According to GGA-PBEsol, HgZn3S3Te (P3m1) has a min. optical phonon freq. at Γ (imag. as negative) of 29.61 1/cm.
At the PET-MAD-S 1.6 (machine-learned potential) level, BaLa2Ag (P4mm) shows a min. optical phonon freq. at Γ (imag. as negative) of 45.82 1/cm.